At the LAK on r²SCAN geometries level, an O atom (neighbours Zn at 1.85 Å (which has 4 O), Ga at 2.05 Å (6 O), In at 2.07 Å (6 O), Zn at 2.10 Å (6 O); H at 2.22 Å; 2.22 Å from the defect) at interstitial H (charge -1; as H on metal; nearest metals Ga at 1.5 Å, Zn at 2.5 Å, In at 2.6 Å, Zn at 2.9 Å and In at 3.3 Å) in a-InGaZnO4 (cooling rate 270 K/ps) (remark: such values missed their lab check; a learned potential made the glass; usually not the lowest form at this charge) shows a ¹⁷O C_Q of 1.83 MHz and an EFG asymmetry parameter η of 0.55.